rev-vdW-DF2 gives the band of the symmetric Ir-C stretch of CH bonded to two C and Ir (one mode per cell) at the reacting site after the step O-H* + Ir(MeCp)(chd) → O-Ir(chd)* + MeCpH (chd = 1,3-cyclohexadiene) on α-cristobalite SiO2(101) surface with 4.9 single silanol groups per nm² (cell area 1.6 nm²) (remark: not checked against measurements; the product may have lower forms) an infrared intensity I_⊥ (per cell, field perpendicular to the surface plane) of 3.2 km/mol.